Simulation summary

low-cristobalite SiO2(101) carrying 4.9 single silanol (≡Si–OH) sites per nm², etch step (*O)3Si(CH3) + H2O(g) → (*O)2Si(CH3)(OH) + *OH (H2O breaking the Si-O back bond), lateral cell size: 1.63 nm² by rev-vdW-DF2//r2SCAN+rVV10 (remark: not checked against measurements) → initial-state adsorption energy Ead (negative for binding) -0.66 eV